compound, case, method, remark, "ΔE_seg, most stable site, referenced to the like site in bulk Al₃Sc (negative for binding) [eV]"
Ru substituting for Al at the Σ3 (112)[1-10] symmetric tilt grain boundary in L12 Al3Sc, 0.61 solute atoms per nm², RPBE, not checked against measurements, -0.14